Simulation summary

P9Ti8 in P-3m1, No. 164; DFT (r2SCAN); volume 15.9 A^3/atom